First-principles data

HSE06 on r2SCAN geometries gives a Zn atom (bonded to 4 O at 1.85 to 2.16 Å) in underdense amorphous InGaZnO4 of density 5.24 g/cm³ (defect-free quenched configuration #7) (remark: such values missed their lab check; a learned potential made the glass; the sign means little, as η is near 1) a QCC C_Q for Zn-67 of 28.7 MHz.